{"formula": "cubic AlNi4Hf", "sg": "F-43m, #216", "xc": "r²SCAN", "Ni–Ni nearest-neighbor distance [angstrom]": 2.36, "nearest-neighbour Hf–Ni distance [angstrom]": 2.78, "nearest-neighbour Ni–Al distance [angstrom]": 2.78}
{"formula": "monoclinic CuAgNaBr5", "sg": "C2/c, #15", "xc": "r²SCAN+U+rVV10", "nearest-neighbour Cu–Br distance [angstrom]": 2.37, "nearest-neighbour Ag–Br distance [angstrom]": 2.59, "nearest-neighbour Na–Br distance [angstrom]": 2.97}